SCAN+rVV10 gives a Si dopant on a B site (SiB) in Li2AlBS4 (I-4) (site fraction 1/8) (remark: doubtful: the moment doesn't fit the electron count, so bands are partly filled on this k-mesh) a net spin moment of the cell of 0.749 μB and a largest spin moment on one atom of 0.153 μB.
HISS predicts that NiAu4Cu3 (Pmmm) has a density of states within about 0.4 eV of the Fermi level of 0.242 states/eV per atom.
vdW-DF-cx gives a neutral Pt monovacancy (VPt) in RuPtNi2Al4 (P4mm) (32-atom supercell, elemental reference states) (remark: doubtful: it includes the strain energy of another functional's geometry) a defect formation energy of 1.9 eV.
PET-MAD-S 1.6 (machine-learned potential) gives Ti2NbRh3 (P4/mmm) an energy of formation of -0.7 eV/atom.
DFT-r2SCAN gives a neutral Ga-on-N antisite defect (GaN) in Zr4GaPN2 (P-6m2) (32-atom supercell, elemental reference states) a defect formation energy of 5.2 eV.
HISS predicts that a S dopant on a Cl site (SCl) (site 1 of 3) in CsAlCl4 (Pnma) (site fraction 1/32) has a calculated widest gap near the Fermi level of 3.147 eV, a calculated gap between filled and empty levels of 3.037 eV, a net spin moment of the cell of 1 μB and a largest spin moment on one atom of 0.585 μB.
DFT-PBEsol gives a (101)-oriented CsRh2As2 surface (I4/mmm) (thickness t = 7.7 Å) a work function of 3.9 eV.
DFT-PBEsol predicts that HfTiTe3 (P21/m) has a volume of 25 Å³/atom.